Calculated properties

| Crystal | Space group | System | Method | Remark | Specific surface energy [J m⁻²] |
|---|---|---|---|---|---|
| Ni5Si | #189 | (10-10) slab, 11.0 Å film | HSE06 | doubtful: it includes the strain energy of another functional's geometry | 2.3 |
| Rh4YGe2 | #136 | (001) slab, 5.8 Å film | HISS | doubtful: it includes the strain energy of another functional's geometry | 2.2 |
| BiPdTe | #198 | (001) slab, 13.3 Å film | PBEsol | - | 0.5 |
| MnBSi | P21/m | (010) surface, 7.1 Å film | LDA | doubtful: it includes the strain energy of another functional's geometry | 2.9 |
| In5Nb2 | #127 | (100) slab, 10.0 Å film | r2SCAN | - | 1.4 |
| BaCu8P4 | P-1 | (100) surface, 5.0 Å film | HSE06 | doubtful: it includes the strain energy of another functional's geometry | 1.0 |
| MnCaAsH | #129 | (100) slab, 3.8 Å film | PBEsol+SOC | - | 1.2 |
| Ga2Cu2ScY | #164 | (11-20) slab, 4.2 Å film | r2SCAN+D3(BJ)-ATM | doubtful: it includes the strain energy of another functional's geometry | 1.7 |
| CuZrLa | #63 | (001) slab, 7.4 Å film | BLYP | doubtful: it includes the strain energy of another functional's geometry | 1.0 |
| MgGa5 | C2/m | (110) surface, 11.0 Å film | MACE-MPA-0 (machine-learned potential) | - | 0.5 |
| NiCu2Al | I-4m2 | (100) surface, 3.6 Å film | EAM (force field) | - | 1.5 |
| WTa4C5 | #12 | (100) slab, 13.5 Å film | HSE06 | doubtful: it includes the strain energy of another functional's geometry | 3.4 |
| FeMnTa2 | #123 | (110) slab, 6.4 Å film | r2SCAN | - | 2.8 |
| NbInO4 | #13 | (010) slab, 5.8 Å film | r2SCAN | - | 0.9 |
| VOF | P41212 | (100) surface, 9.2 Å film | PBEsol | - | 1.0 |
| CuAg3 | #129 | (100) slab, 8.5 Å film | r2SCAN+SOC | doubtful: it includes the strain energy of another functional's geometry | 1.2 |
| Ru3Co | P63/mmc | (10-10) surface, 13.7 Å film | r2SCAN | doubtful: it includes the strain energy of another functional's geometry | 2.8 |
| HgTlLiTe2 | #12 | (001) slab, 9.1 Å film | HISS | doubtful: it includes the strain energy of another functional's geometry | 0.1 |
| CuNi2Co2 | #164 | (10-10) slab, 8.5 Å film | PET-OMat-S (machine-learned potential) | - | 2.5 |
| Co3Mo | #59 | (100) slab, 8.0 Å film | optPBE-vdW | doubtful: it includes the strain energy of another functional's geometry | 2.7 |
| SnCu3 | #194 | (11-20) slab, 8.2 Å film | PET-OMat-S (machine-learned potential) | - | 1.0 |
| Pt2Rh | #141 | (001) slab, 17.4 Å film | HISS | doubtful: it includes the strain energy of another functional's geometry | 2.5 |
| GaB2As2Sb | #44 | (100) slab, 7.1 Å film | r2SCAN | - | 0.7 |
| Pd2Mg4Ca | #136 | (001) slab, 8.8 Å film | HSE06 | doubtful: it includes the strain energy of another functional's geometry | 0.9 |
| AgLuCs2F6 | #225 | (110) slab, 9.7 Å film | SevenNet-0 (machine-learned potential) | - | 0.3 |
| YRu2Ge2 | I4/mmm | (100) surface, 6.3 Å film | r2SCAN | - | 2.1 |
| Co2PdAl3 | P4/mmm | (110) surface, 5.9 Å film | HSE06 | doubtful: it includes the strain energy of another functional's geometry | 1.5 |
| PdRh5Y6 | #65 | (010) slab, 14.4 Å film | r2SCAN | - | 1.3 |
| Sr5AgZn4 | P4/mmm | (110) surface, 8.1 Å film | r2SCAN | - | 0.6 |
| ordered Hf0.5Zr0.5Ge | #26 | (010) slab, 10.7 Å film | r2SCAN | - | 2.2 |
| CsTiSeS2 | P-1 | (100) surface, 10.8 Å film | HSE06 | - | 0.2 |
| RuCa2Si2 | #12 | (010) slab, 8.5 Å film | r2SCAN | - | 1.3 |